DFT results

r2SCAN+U predicts that orthorhombic dysprosium orthoferrite has a shear modulus of 92 GPa and a Young's modulus E of 239 GPa.

r2SCAN gives Co8Ni13B6Sb2 (Fm-3m) a shear modulus of 95 GPa and a Young's modulus E of 252 GPa.

r2SCAN+rVV10 gives LaBiTiO6 (P312) a shear modulus of 49 GPa and a Young's modulus E of 130 GPa.

r2SCAN predicts that ZrSiSb (P4/nmm) has a shear modulus of 88 GPa and a Young's modulus E of 209 GPa.

r2SCAN+rVV10 gives Ta3WNS (P4mm) a shear modulus of 103 GPa and a Young's modulus E of 267 GPa.

r2SCAN gives ThOs2P2 (Pnma) a shear modulus of 128 GPa and a Young's modulus E of 322 GPa.

r2SCAN predicts that MgHf4Nb6Sn4C8 (P2/m) has a shear modulus of 78 GPa and a Young's modulus E of 197 GPa.

r2SCAN predicts that Sr3Al2O5Te (P4/mmm) has a shear modulus of 68 GPa and a Young's modulus E of 168 GPa.

r2SCAN predicts that MnAs2 (Pnnm) has a shear modulus of 49 GPa and a Young's modulus E of 119 GPa.

r2SCAN+rVV10 predicts that Cd2Sn2Sb3As (C2) has a shear modulus of 21 GPa and a Young's modulus E of 55 GPa.

r2SCAN predicts that kotoite (magnesium orthoborate) has a shear modulus of 86 GPa and a Young's modulus E of 213 GPa.

r2SCAN predicts that Th3Te (P4/nmm) has a shear modulus of 15 GPa and a Young's modulus E of 42 GPa.

r2SCAN gives Hf5O9S (P21/c) a shear modulus of 112 GPa and a Young's modulus E of 288 GPa.

r2SCAN+rVV10 gives Sr3BiI3 (Pm-3m) a shear modulus of 16 GPa and a Young's modulus E of 40 GPa.

r2SCAN predicts that TiGe2O6 (C2) has a shear modulus of 18 GPa and a Young's modulus E of 43 GPa.

r2SCAN predicts that GaZr3N2 (P63/mmc) has a shear modulus of 114 GPa and a Young's modulus E of 283 GPa.

r2SCAN predicts that γ''-NbNi3 (I4/mmm) has a shear modulus of 97 GPa and a Young's modulus E of 254 GPa.

r2SCAN gives W8TcSi (P4mm) a shear modulus of 133 GPa and a Young's modulus E of 350 GPa.

r2SCAN predicts that SmCoGe2 (Cmcm) has a shear modulus of 53 GPa and a Young's modulus E of 135 GPa.

r2SCAN gives Mo11Re2Ge2 (I4/mmm) a shear modulus of 137 GPa and a Young's modulus E of 349 GPa.

r2SCAN+rVV10 gives MgZn2Be2Te5 (C2) a shear modulus of 27 GPa and a Young's modulus E of 68 GPa.

LDA gives Sc2Hf6N7 (Fm-3m) a shear modulus of 164 GPa and a Young's modulus E of 406 GPa.

r2SCAN gives Ra3AcHf2Zr2O12 (Pn-3m) a shear modulus of 82 GPa and a Young's modulus E of 211 GPa.

When Al2SiO5 (P-1) is measured, the shear modulus is 96.6 GPa (kyanite, 298 K). When Al2SiO5 (sillimanite, Pnma) is measured, the Young's modulus is 235.9 GPa. r2SCAN+rVV10 predicts that kyanite (Al2SiO5) (P-1) has a shear modulus of 136 GPa and a Young's modulus E of 331 GPa.